aluminum-doped HfO2, monoclinic P21/c polymorph, 18.8% cation-site substitution, 4.69% of O sites vacant as compensation, stress-free, one quasi-random Hf26Al6O61 cell / DFT (LDA) (remark: not checked against measurements) / smallest of the three pseudocubic lattice parameters: 5.017 Å / middle pseudocubic lattice parameter: 5.045 Å / longest pseudocubic lattice parameter: 5.187 Å
charge-compensated Mg-doped tetragonal Hf0.5Zr0.5O2 (P42/nmc) with Mg on 3.12% of cation sites and vacancies on 1.56% of O sites, clamped to the polar phase's (111) plane at +3% biaxial strain, in its own lowest orientation, one quasi-random Zr16Hf15MgO63 cell / DFT (LDA) (remark: not checked against measurements; the tetragonal cell is distorted, and is tetragonal only on average) / smallest of the three pseudocubic lattice parameters: 5.058 Å / middle pseudocubic lattice parameter: 5.071 Å / longest pseudocubic lattice parameter: 5.173 Å